Computed values

* Co3Al2Si3O12 (Ia-3d): r2SCAN meta-GGA K0 188 GPa
* scheelite-type europium(II) tungstate: BLYP enthalpy of formation -2.83 eV/atom